DFT results

crystal, symmetry, functional, result
Ba3Ti3O8, P-1, r²SCAN+U shifted to the HSE06 gap, "long-wavelength limit of the optical refractive index n∞ 2.58; ion-clamped dielectric constant 6.67; 589 nm refractive index 2.34; optical anisotropy Δn in the long-wavelength limit 0.391; optical birefringence at 589 nm 1.130; E_onset (direct absorption, α = 1/μm) 1.29 eV"
KFeAsF6, "C2, monoclinic", r²SCAN+U shifted to the HSE06 gap, long-wavelength limit of the optical refractive index n∞ 1.52; ion-clamped dielectric constant 2.32; 589 nm refractive index 1.54; optical anisotropy Δn in the long-wavelength limit 0.076; optical birefringence at 589 nm 0.082; reciprocal dispersive power 41
KGaSi, "P-6m2, hexagonal", r²SCAN shifted to the HSE06 gap, "long-wavelength limit of the optical refractive index n∞ 3.64; ion-clamped dielectric constant 13.2; 589 nm refractive index 2.96; optical anisotropy Δn in the long-wavelength limit 1.865; optical birefringence at 589 nm 0.825; E_onset (direct absorption, α = 1/μm) 0.96 eV"
SrVO2(PO4), "P21/c, monoclinic", r²SCAN shifted to the HSE06 gap, long-wavelength limit of the optical refractive index n∞ 1.91; ion-clamped dielectric constant 3.64; 589 nm refractive index 1.96; optical anisotropy Δn in the long-wavelength limit 0.125; optical birefringence at 589 nm 0.141; reciprocal dispersive power 24
C8H6Cl2LiN2O5, P-1, r²SCAN+rVV10 shifted to the HSE06 gap, "long-wavelength limit of the optical refractive index n∞ 2.06; ion-clamped dielectric constant 4.25; 589 nm refractive index 2.07; optical anisotropy Δn in the long-wavelength limit 0.143; optical birefringence at 589 nm 1.458; E_onset (direct absorption, α = 1/μm) 1.26 eV"
Rb2AcNpSe4, "P2/m, monoclinic", r²SCAN+rVV10 shifted to the HSE06 gap, "long-wavelength limit of the optical refractive index n∞ 2.22; ion-clamped dielectric constant 4.94; 589 nm refractive index 2.45; optical anisotropy Δn in the long-wavelength limit 0.210; optical birefringence at 589 nm 0.499; E_onset (direct absorption, α = 1/μm) 2.05 eV"
AcIF2, "P-3m1, trigonal", r²SCAN shifted to the HSE06 gap with spin–orbit coupling, long-wavelength limit of the optical refractive index n∞ 1.89; ion-clamped dielectric constant 3.56; 589 nm refractive index 1.93; optical anisotropy Δn in the long-wavelength limit 0.017; optical birefringence at 589 nm 0.016; reciprocal dispersive power 31
C8H8Cl4N4Pt, "Cmce, orthorhombic", r²SCAN+rVV10 shifted to the HSE06 gap, long-wavelength limit of the optical refractive index n∞ 1.94; ion-clamped dielectric constant 3.77; 589 nm refractive index 2.01; optical anisotropy Δn in the long-wavelength limit 0.203; optical birefringence at 589 nm 0.222; reciprocal dispersive power 18